| crystal | symmetry | theory | r2SCAN-calculated λ × mean-squared phonon energy [meV²] | logarithmic average phonon frequency ω_log in r2SCAN [meV] |
|---|---|---|---|---|
| Li-Pd-Au compound Li₂Pd₃Au₇ | Fmmm | r2SCAN meta-GGA | 37 | 10.6 |